Simulation summary

the gas-phase ion-pair formation e⁻ + MoCl2(NCMe) → MoCl2⁻ + MeCN⁺ + e⁻ (NCMe: acetonitrile) was studied in CCSD(T)//ωB97X-D3(BJ) (remark: not checked against measurements; some of this molecule's thresholds have a large triples correction), where its thermodynamic energy threshold E_thr at 0 K equals 11.42 eV.

Within PBE0-D3(BJ)//ωB97X-D3(BJ), the gas-phase dissociative ionization e⁻ + AuMe3(PMe3) → AuMe2(PMe3)⁺ + CH3 + 2 e⁻ (remark: not checked against measurements) is found to have a thermodynamic energy threshold E_thr at 0 K of 8.18 eV.

the gas-phase dissociative ionization e⁻ + BMe2(NSi2H6) → BMe(NSi2H6)⁺ + CH3 + 2 e⁻ was studied in CCSD(T)//ωB97X-D3(BJ) (remark: not checked against measurements), where its thermodynamic energy threshold E_thr at 0 K equals 9.79 eV.

Within B2GP-PLYP-D3(BJ)//ωB97X-D3(BJ), the gas-phase dissociative ionization e⁻ + SiMe3(tBu) → SiMe3⁺ + tBu + 2 e⁻ (remark: not checked against measurements) is found to have a thermodynamic energy threshold E_thr at 0 K of 9.63 eV.

Within B2GP-PLYP-D3(BJ)//ωB97X-D3(BJ), dissociative electron attachment to gas-phase MgFCl yielding MgCl⁻ + F (remark: not checked against measurements) is found to have a thermodynamic energy threshold E_thr at 0 K of 4.43 eV.

the gas-phase dissociative ionization e⁻ + SH(NMe2) → SH + NMe2⁺ + 2 e⁻ was studied in CCSD(T)//ωB97X-D3(BJ) (remark: not checked against measurements; a ground state's spin is unsure; the ion is taken intact, though it has a lower isomer), where its thermodynamic energy threshold E_thr at 0 K equals 11.46 eV.

Within ωB97M-V//ωB97X-D3(BJ), the gas-phase dissociative ionization e⁻ + AlHMe → AlMe⁺ + H + 2 e⁻ (remark: not checked against measurements) is found to have a thermodynamic energy threshold E_thr at 0 K of 9.57 eV.

the gas-phase ion-pair formation e⁻ + GeMe3(OAc) → GeMe2(OAc)⁺ + CH3⁻ + e⁻ was studied in r²SCAN-D4//ωB97X-D3(BJ) (remark: not checked against measurements), where its thermodynamic energy threshold E_thr at 0 K equals 9.05 eV.

Within CCSD(T)//ωB97X-D3(BJ), the gas-phase dissociative electron attachment e⁻ + GeH2Et → GeH2⁻ + C2H5 (remark: not checked against measurements) is found to have a thermodynamic energy threshold E_thr at 0 K of 0.95 eV.

Within ωB97M-V//ωB97X-D3(BJ), dissociative electron capture by gaseous InH(NH2)2 to give In(NH2)2 + H⁻ (remark: not checked against measurements) is found to have a thermodynamic energy threshold E_thr at 0 K of 2.32 eV.

dissociative electron capture by gaseous CHF2CF2 to give CHF2CF + F⁻ (parent molecule: 1,1,2,2-tetrafluoroethyl radical) was studied in B2GP-PLYP-D3(BJ)//ωB97X-D3(BJ) (remark: not checked against measurements), where its thermodynamic energy threshold E_thr at 0 K equals 1.47 eV.

Within r²SCAN-D4//ωB97X-D3(BJ), the gas-phase electron-impact dissociative ionization e + RhFCl2 → RhFCl⁺ + Cl + 2e (remark: not checked against measurements; a ground state's spin is unsure) is found to have a thermodynamic energy threshold E_thr at 0 K of 12.82 eV.

Within r²SCAN-D4//ωB97X-D3(BJ), the gas-phase dissociative ionization e⁻ + MoCp2(NH2)2 → MoCp2(NH2) + NH2⁺ + 2 e⁻ (remark: not checked against measurements) is found to have a thermodynamic energy threshold E_thr at 0 K of 13.09 eV.

gas-phase dissociative attachment (e + Ni(C2H4)(CO) → CO + Ni(C2H4)⁻) was studied in B2GP-PLYP-D3(BJ)//ωB97X-D3(BJ) (remark: not checked against measurements), where its thermodynamic energy threshold E_thr at 0 K equals 2.64 eV.

the gas-phase ion-pair formation e⁻ + Mo(NtBu)Br2 → Mo(NtBu)Br⁺ + Br⁻ + e⁻ was studied in PBE0-D3(BJ)//ωB97X-D3(BJ) (remark: not checked against measurements), where its thermodynamic energy threshold E_thr at 0 K equals 7.60 eV.

Within r²SCAN-D4//ωB97X-D3(BJ), the gas-phase dissociative ionization e⁻ + SiCl3(NHMe) → SiCl3⁺ + NHMe + 2 e⁻ (remark: not checked against measurements) is found to have a thermodynamic energy threshold E_thr at 0 K of 12.06 eV.

the gas-phase dissociative electron attachment e⁻ + Zn(OH)(acac) → Zn(acac)⁻ + OH (acac: acetylacetonato) was studied in r²SCAN-D4//ωB97X-D3(BJ) (remark: not checked against measurements), where its thermodynamic energy threshold E_thr at 0 K equals 2.82 eV.

Within PBE0-D3(BJ)//ωB97X-D3(BJ), the gas-phase electron-impact dissociative ionization e + SrBr2 → SrBr⁺ + Br + 2e (remark: not checked against measurements) is found to have a thermodynamic energy threshold E_thr at 0 K of 9.85 eV.

Within r²SCAN-D4//ωB97X-D3(BJ), the gas-phase dissociative ionization e⁻ + TiCp(NH2)3 → Ti(NH2)3⁺ + Cp + 2 e⁻ (remark: not checked against measurements) is found to have a thermodynamic energy threshold E_thr at 0 K of 9.51 eV.

the gas-phase electron-impact dissociative ionization e + LuI2 → LuI⁺ + I + 2e was studied in CCSD(T)//ωB97X-D3(BJ) (remark: not checked against measurements), where its thermodynamic energy threshold E_thr at 0 K equals 9.98 eV.

Within PBE0-D3(BJ)//ωB97X-D3(BJ), dissociative electron attachment to gas-phase BH2(OH2) giving BH(OH2)⁻ (a weakly bound complex of fragments) + H (remark: not checked against measurements; the neutral has a lower form) is found to have a thermodynamic energy threshold E_thr at 0 K of 0.19 eV.

Within B2GP-PLYP-D3(BJ)//ωB97X-D3(BJ), the gas-phase ion-pair dissociation e⁻ + SnO(OH)2 → Sn(OH)2⁺ + O⁻ + e⁻ (remark: not checked against measurements) is found to have a thermodynamic energy threshold E_thr at 0 K of 10.49 eV.

the gas-phase ion-pair formation e⁻ + AsH2(SMe) → AsH2⁺ + SMe⁻ + e⁻ was studied in B2GP-PLYP-D3(BJ)//ωB97X-D3(BJ) (remark: not checked against measurements), where its thermodynamic energy threshold E_thr at 0 K equals 10.04 eV.

Within PBE0-D3(BJ)//ωB97X-D3(BJ), dissociative electron attachment to gas-phase AlBr3(py) yielding Br⁻ and AlBr2(py) (py: pyridine) (remark: not checked against measurements) is found to have a thermodynamic energy threshold E_thr at 0 K of 1.20 eV.